Q: What does MS-B86bl give for Zr$_{2}$CuSi$_{4}$ (space group Cmcm, No. 63)?
A: The density of states N(E) averaged over approximately E$_{F}$ ± 0.4 eV is 0.271 states/eV per atom.

Task: estimate the BEEF-vdW result for CuNi$_{3}$Sn$_{2}$Sb (010) (space group Cm, No. 8) (8.0 Å thick film).
Answer: workfunction 4.73 eV

Q: What does MACE-MPA-0 (machine-learned potential) give for a neutral Sn vacancy (site 2 of 2) in CuGaSn3O8 (space group Cm) (26-atom cell, from the pure elements)?
A: The defect formation energy is 5.67 eV.

Q: What does GGA-PBEsol give for UPd2Si2 (space group Fmmm, #69)?
A: The unit cell dimension a is 5.654 Å, the unit-cell parameter b is 5.657 Å and the c-axis lattice parameter is 10.24 Å.

Q: What does PET-OMat-S (machine-learned potential) give for neutral interstitial As (As$_\text{i}$) in Ga$_{6}$Al$_{2}$N$_{3}$As$_{5}$ (space group P1, No. 1) (32-atom supercell, elemental reference states)?
A: The defect formation energy is 2.26 eV.

Task: estimate the SevenNet-0 (machine-learned potential) result for ordered Y$_{4}$BiTe$_{1.5}$S$_{1.5}$ (space group C2/m, No. 12).
Answer: average volume per atom 27.2 Å^3/atom

Task: estimate the r²SCAN result for the (100) surface of LaNiGe (space group P4/nmm) (6.3 Å film).
Answer: mean NN distance 2.552 Å, height difference between the highest and lowest nuclei in the film 4.535 Å and minimum distance between any two atoms 2.384 Å

Q: What does r2SCAN+D3(BJ)-ATM give for Sr$_{4}$RuGaO$_{8}$ (space group Cmmm, No. 65) (remark: not the ground state)?
A: The largest local spin magnetic moment μ$_{spin}$ is 1.711 Bohr magnetons.